compound	space group	method	birefringence	refractive index
AlN3Cl2	C2/m	r²SCAN, of the electrons alone, at long wavelengths	0.363	1.756